TASK gives Ti_Hf near the a-HfO2/a-InGaZn4O7 interface (0.7 Å from interface 1 in a-HfO2, coordinated by 5 O) (remark: one site in one model; shallow levels aren't counted) a stable defect charge from VBM to CBM of amorphous InGaZn4O7 of 0.00 e.